formula	case	method	shortest bond from adsorbate N to surface Si [Å]
HfCp(NMe2)3 adsorbed on bare CoSi2(111), ending in a Si-Co-Si trilayer	coverage 0.91 per nm², intact	vdW-DF2	1.93